Calculated properties

| Crystal | Space group | System | Functional | Computed band gap [eV] |
|---|---|---|---|---|
| NiO₆RuSr | P312 | - | LDA+SOC | 0.0 |
| Sc3Cu | Pnma | (100) surface, 9.2 Å film | HSE06 hybrid DFT | 0.0 |
| Ir3Rh5 | P4/mmm | (110) surface, 7.6 Å film | HSE06 hybrid DFT | 0.0 |
| Cu2SnS2Se | Cmc21 | (110) surface, 11.6 Å film | N12-SX | 0.6 |
| AsPSc₂ | R3̄m | - | HSE06 hybrid DFT | 0.0 |
| Ca₂Cu₉Sr (100) surface | C2/m | 12.6 Å film | HISS | 0.0 |
| As₂Ga₄PSb | I4̄ | - | HSE06 hybrid DFT | 1.2 |
| HfPt₂Se₆Te₂Ti | P1 | - | MGGAC | 0.0 |
| La6Te3SeS2 | C2/m | (010) surface, 19.3 Å film | HSE06 hybrid DFT | 0.0 |
| NW | I4₁md | - | HSE06 hybrid DFT | 0.0 |
| SnY₄Zn₃ | R3̄m | - | HSEsol | 0.0 |
| Co₃Fe₂Mn (010) surface | Cmmm | 12.0 Å film | DFT (PBEsol) | 0.0 |